DFT-r2SCAN run on Sc5TiC4 (scandium titanium carbide) in C2/m finished: bulk modulus = 117 GPa
DFT-r2SCAN run on CrMnSi2 (chromium manganese silicide) in P21 finished: bulk modulus = 198 GPa
DFT-r2SCAN run on Y-Mg-Ga compound YMg4Ga2 in P42/mnm finished: bulk modulus = 54 GPa
DFT-r2SCAN run on Y-Zn-Al compound YZnAl2 in Cmcm finished: bulk modulus = 83 GPa
DFT-r2SCAN run on Tc-Al compound TcAl4 in Cm finished: bulk modulus = 135 GPa
DFT-r2SCAN run on Ca3Zr2NbN6 (calcium zirconium niobium nitride) in C2/m finished: bulk modulus = 185 GPa
DFT-r2SCAN run on Fe-Pt compound Fe4Pt in I4/m finished: bulk modulus = 197 GPa
r²SCAN+rVV10 run on In2Se (indium selenide) in C2/m finished: bulk modulus = 35 GPa
DFT-r2SCAN run on Mn3AuN in Pm-3m finished: bulk modulus = 152 GPa
r²SCAN+U run on La4Ti5Si4O22 in C2/m finished: bulk modulus = 156 GPa
DFT-r2SCAN run on Mn5Sn in Cmmm finished: bulk modulus = 77 GPa
r²SCAN+rVV10 run on As2 Bi1 La4 P1 in P2/m finished: bulk modulus = 67 GPa
DFT-r2SCAN run on Mn1 S2 Se2 V2 in C2/m finished: bulk modulus = 72 GPa
DFT-r2SCAN run on La-Rh-Pd-Ga compound LaRhPdGa2 in P4/nmm finished: bulk modulus = 116 GPa
DFT-r2SCAN run on FePdPt6 in P4/mmm finished: bulk modulus = 247 GPa
DFT-r2SCAN run on GdRuB2 (gadolinium ruthenium boride) in Pnma finished: bulk modulus = 182 GPa